Simulation summary

Q: What does r2SCAN with half a core hole give for an O atom (neighbours Zn at 1.92 Å (which has 4 O), In at 2.09 Å (4 O), In at 2.45 Å (6 O), In at 2.48 Å (5 O); 2.73 Å from the defect) at an O vacancy (charge +2; the missing O was bonded to 2 In and 1 Zn; nearest metals In at 2.2 Å, Zn at 2.3 Å, In at 2.4 Å, Ga at 3.2 Å and In at 3.5 Å) in low-density a-InGaZnO4 (ρ = 4.75 g/cm³) (convolved with a 1 eV broadening function, energies calibrated on the observed peak of ZnO) (remark: such values missed their lab check; a learned potential made the glass; includes a lasting rearrangement of the glass)?
A: The onset of the O K-edge absorption (where the cross-section reaches 0.25 Mb) is 529.96 eV, the centroid of the O K-edge absorption (over 528 to 548 eV) is 538.13 eV, the peak energy of the O K-edge absorption (1st of 4 peaks) is 532.6 eV, the peak energy of the O K-edge absorption (2nd of 4 peaks) is 535.7 eV, the peak energy of the O K-edge absorption (3rd of 4 peaks) is 538.7 eV and the peak energy of the O K-edge absorption (4th of 4 peaks) is 542.2 eV.